Compound, Symmetry, Case, Method, Remark, Energy of substitution [eV]
Sn2S3Se, Pmc2_1, "iodine dopant on a selenium site, sublattice concentration 1/4", SevenNet-0+D3(BJ) (machine-learned potential), -, -0.4
In2Ga5P5As2, Cm, "germanium dopant on an arsenic site (site 2 of 2), sublattice concentration 1/6", PBE+D3(BJ), doubtful: it includes the strain energy of another functional's geometry, 1.2
Ga2AlSb3, P3m1, "mercury dopant on an aluminum site (site 1 of 2), sublattice concentration 1/6", PET-OMAD-S (machine-learned potential), -, 0.8
WMo3S4Se4, P3m1, "tantalum dopant on a molybdenum site (site 1 of 3), sublattice concentration 1/9", PET-OMat-S+D3(BJ) (machine-learned potential), -, -0.2
ThPt2, Fd-3m, "lutetium dopant on a thorium site, sublattice concentration 1/8", PET-OMat-S (machine-learned potential), -, -0.6
TaV4Cr, F-43m, "Zr substituting for Ta, 1 in 4", PET-OMat-S (machine-learned potential), -, 0.6
SnSSe, P3m1, "Cl substituting for S (site 2 of 3), 1 in 12", r2SCAN+D3(BJ), -, -0.3
InAl2As3, P3m1, "tin dopant on an aluminum site (site 1 of 2), -1% (0001) biaxial strain ({111} of the parent cubic lattice), 1 out of 8 replaced", AM05, doubtful: it includes the strain energy of another functional's geometry, 1.5
Cu2ZnSiSe4, I-4, "Ga substituting for Si, 1 in 4", DFT-PBEsol, -, -0.2
Si3C2Ge, I-4m2, "gallium dopant on a silicon site (next to 4 C), sublattice concentration 1/15", MACE-MPA-0 (machine-learned potential), -, 0.8
V2Si3C5, P3m1, "antimony dopant on a silicon site (site 2 of 3), sublattice concentration 1/12", DFT-PBE, -, 3.1
Ga2BP3, Pm, "germanium dopant on a gallium site (site 4 of 4), sublattice concentration 1/8", DFT-PBE, doubtful, 1.3
Ga3PAs2, P3m1, "carbon dopant on a phosphorus site, +0.5% (0001) biaxial strain ({111} of the parent cubic lattice), 1 out of 4 replaced", DFT-PBE, -, 3.1
HfWO4, Cmmm, "silicon dopant on a tungsten site, sublattice concentration 1/4", DFT (r2SCAN), doubtful: it includes the strain energy of another functional's geometry, -3.4
InAl4Sb5, Cm, "silicon dopant on an antimony site (site 2 of 5), sublattice concentration 1/15", vdW-DF, doubtful: it includes the strain energy of another functional's geometry, 1.0
MoB, C2/c, "tungsten dopant on a molybdenum site, sublattice concentration 1/14", DFT-PBEsol, -, 0.2
Ti2MoCN2, P-6m2, "sulfur dopant on a nitrogen site, sublattice concentration 1/8", DFT (LDA), doubtful: it includes the strain energy of another functional's geometry, 2.0
Cs2SnI6 double perovskite, -, "titanium dopant on a tin site, sublattice concentration 1/4", rSCAN, doubtful: it includes the strain energy of another functional's geometry, -2.3
GdO, F-43m, "Zr substituting for Gd, 1 in 16", SevenNet-l3i5 (machine-learned potential), -, -0.3
Sn3GeO8, Immm, "Ga substituting for Sn (site 2 of 2), 1 in 6", DFT (LDA), -, 1.5
YScInN3, I4mm, "titanium dopant on a scandium site, sublattice concentration 1/5", DFT-PBEsol, doubtful: it includes the strain energy of another functional's geometry, 1.1
D019 MoCo3, -, "iron dopant on a cobalt site, sublattice concentration 1/18", MACE-MPA-0 (machine-learned potential), -, 0.2
NbAl12, Im-3, "gallium dopant on an aluminum site, sublattice concentration 1/24", DFT-PBEsol, -, 0.0
Al4TeSeS2, P3m1, "zinc dopant on an aluminum site (site 3 of 4), sublattice concentration 1/16", PBE+D3(BJ), -, 0.3
TiCoNiSi6, P3m1, "Cu substituting for Si (next to 3 Co, 6 Si and 1 Ti), 1 in 24", DFT-PBEsol, doubtful: it includes the strain energy of another functional's geometry, 1.0
GaBN2, P3m1, "tin dopant on a gallium site (site 1 of 3), sublattice concentration 1/12", DFT (r2SCAN), -, 4.9
GaAlP2, P3m1, "lead dopant on an aluminum site (site 2 of 3), sublattice concentration 1/9", MACE-MPA-0 (machine-learned potential), -, 2.4
NaLiAl2O4, Pc, "zinc dopant on a lithium site, sublattice concentration 1/4", rSCAN, doubtful: it includes the strain energy of another functional's geometry, 3.8
Hf2InC MAX phase, -, "oxygen dopant on a carbon site, sublattice concentration 1/8", SevenNet-l3i5 (machine-learned potential), -, -2.1
TaNbN, P31m, "fluorine dopant on a nitrogen site (site 2 of 2), sublattice concentration 1/9", SevenNet-l3i5 (machine-learned potential), -, 1.0
ZnCd3O4, P-43m, "Mg substituting for Zn, 1 in 4", r2SCAN+D4, doubtful: it includes the strain energy of another functional's geometry, -2.6
HfTi3Si8, C222, "gallium dopant on a silicon site (site 1 of 3), sublattice concentration 1/16", PET-OMat-S (machine-learned potential), -, 0.5